First-principles data

r2SCANh, of the electrons alone, at long wavelengths gives rhombohedral sodium azide a refractive index anisotropy (Δn) of 0.400 and a refractive index (RI) of 1.501. Measurements on it find a size of the birefringence of 0.36 (at 589 nm) and a refractive index of 1.52 (along c).
r2SCAN, of the electrons alone, at long wavelengths predicts that KC2O2N5 (space group P2_1/c) has a refractive index anisotropy (Δn) of 0.495 and a refractive index (RI) of 1.635.
HSEsol, of the electrons alone, at long wavelengths predicts that GaP (gallium phosphide) has a refractive index anisotropy (Δn) of 0.000 and a refractive index (RI) of 2.998. Measurements on it find a refractive index of 3.36 (zincblende, 300 K).
r2SCAN0, of the electrons alone, at long wavelengths predicts that FeSi-type ruthenium monosilicide (space group P2_13) has a refractive index anisotropy (Δn) of 0.000 and a refractive index (RI) of 4.166.
HSE06, of the electrons alone, at long wavelengths predicts that hexagonal Li2O2 (space group P63/mmc) has a refractive index anisotropy (Δn) of 0.235 and a refractive index (RI) of 1.634.
r2SCAN0, of the electrons alone, at long wavelengths gives CsZnGaF6 (space group Imma) a refractive index anisotropy (Δn) of 0.003 and a refractive index (RI) of 1.455.
r2SCANh, of the electrons alone, at long wavelengths predicts that LaGeS3 (space group P2_1/c) has a refractive index anisotropy (Δn) of 0.042 and a refractive index (RI) of 2.450.
r2SCANh, of the electrons alone, at long wavelengths gives CaIn2O4 (calcium indate) (space group P2_1/c) a refractive index anisotropy (Δn) of 0.039 and a refractive index (RI) of 1.980.